* NaLiBe2As2 (P-3m1): MACE-MPA-0 (machine-learned potential) bulk modulus B 55 GPa
* tetragonal MgAg$_2$SiSe$_4$ (I-42m): DFT-PBEsol bulk modulus B 57 GPa
* cubic Laves phase TiCo$_2$, +3% (110) biaxial strain, out-of-plane dimension fixed: HSE12 frequency of the lowest Γ-point optical mode (negative values denote imaginary frequencies) -142.4 1/cm
* AgCuIn2Se4 (I-42m): PET-OMat-S (machine-learned potential) bulk modulus B 49 GPa
* orthorhombic HfPtNiCu (Pmmm): mBEEF volume 14.0 Å3/atom
* tetragonal ordered Ta$_{0.5}$Nb$_{0.5}$Mn (P4/mmm): DFT-PBEsol volume 13.9 Å3/atom
* tetragonal Mo$_2$NbSb (P4$_2$/mmc): DFT-HSE06 (remark: doubtful: it includes the strain energy of another functional's geometry) ΔE$_f$ -0.12 eV/atom
* Ti5Cu (Cmmm): r2SCAN+rVV10 N(E) within ~0.2 eV of E$_F$ 1.351 states/eV per atom
* orthorhombic Li$_2$LaPd$_2$ (Fmmm): SOGGA N(E) within ~0.4 eV of E$_F$ 0.395 states/eV per atom, maximum zone-centre phonon frequency ω$_{max}$ of the modelled cell 410.9 1/cm
* tetragonal CoPd$_8$ (I4/mmm): DFT-PBEsol N(E) within ~0.2 eV of E$_F$ 1.483 states/eV per atom, spin polarisation of the electronic states near the Fermi level -50.60 %, VRH shear modulus G 70.67 GPa, E$_{Hill}$ 190.1 GPa, elastic stiffness coefficient c$_{11}$ 319.6 GPa, elastic stiffness coefficient c$_{12}$ 119.4 GPa
* cubic HfNi$_4$Cu (F-43m): TM volume 12.1 Å3/atom
* tetragonal Zn$_3$TeN$_4$ (I-42m): HISS volume 12.3 Å3/atom